Calculated properties

[PBEsol] Y2C3N6 (space group No. 12): CBM effective mass = 0.78 m₀
[mTASK] MgZnC (space group No. 166), 2 + 2 superlattice: CBM effective mass = 0.04 m₀
[PBEsol] RbAlAsH (space group No. 160): CBM effective mass = 0.18 m₀
[SOGGA] BaMgBiH (space group No. 129): CBM effective mass = 0.30 m₀